DFT results

gaseous GeBr3I⁺, doublet, cation of: tribromoiodogermane | ωB97X-D3(BJ) | distance from the Ge centre to the nearest ligand Br atom 2.215 angstrom | longest center-to-ligand Ge–Br distance 2.302 angstrom | Ge–I distance 2.540 angstrom | smallest angle between two Ge–Br bonds at the same Ge atom 114 deg | largest ∠Br–Ge–Br 118 deg | smallest Br–Ge–I valence angle 79 deg